Calculated properties

formula & case & functional & remark & result \\
\hline
gaseous Mn(O2CH)2 & name: bis(formato)manganese & binary-encounter-Bethe (BEB) theory on G0W0 levels//ωB97X-D3(BJ) & not checked against measurements & total electron-impact ionization cross section Q$_{ion}$(100 eV) 13.3 Å²; total electron-impact ionization cross section Q$_{ion}$(200 eV) 11.7 Å²; total electron-impact ionization cross section Q$_{ion}$(500 eV) 7.54 Å²; total electron-impact ionization cross section Q$_{ion}$(1000 eV) 4.75 Å² \\
bare Pt(111) surface & ordered monolayer of the phosphonic acid C6H7O3P (R-PO(OH)2 → RPO3H* + ½ H2, R = phenyl), 5 molecules per square nanometre, with 2 in the computational cell & BEEF-vdW on rev-vdW-DF2 geometries & this kind of calculation missed its lab check; such changes were mostly too negative; includes a rearrangement of the surface & work function difference (coated minus uncoated) -2.43 eV \\